Simulation summary

| Formula | System | Theory | Distance from the Fe atom to its nearest neighbour, Si (charge 0) [Å] | Displacement of the Fe atom from the lattice site (charge 0) [Å] | Distance from the Fe atom to its nearest neighbour, Si (charge -1) [Å] | Displacement of the Fe atom from the lattice site (charge -1) [Å] |
|---|---|---|---|---|---|---|
| silicon-I | point defect Fe_Si | HSE06 | 2.38 | 0.04 | 2.36 | 0.01 |